compound & system & theory & remark & stable charge with the Fermi level at the VBM of amorphous InGaZnO4 [e] & stable charge with the Fermi level at the CBM of amorphous InGaZnO4 [e] \\
\hline
interstitial O near the interface of amorphous HfO2 on amorphous InGaZnO4 & 0.7 Å into the amorphous InGaZnO4 from interface 1, bonded to 1 In + 1 O at charge +1, bonded to 1 Ga + 1 In + 1 Zn at charge -2 & r2SCAN & one site in one model; shallow levels aren't counted; includes a wider rearrangement of the stack; the defect moves or rebonds away from this site; its depth differs with its charge & 1 & -2 \\
substitutional N on the O site near the a-SiO$_{2}$/a-InGaZnO$_{4}$ interface, model 2 & depth in a-InGaZnO$_{4}$ = 3.5 Å, relative to interface 2 & TASK & one site in one model; shallow levels aren't counted; includes a wider rearrangement of the stack; a charge that is stable in HSE06 wasn't tried in r2SCAN & 3 & -1 \\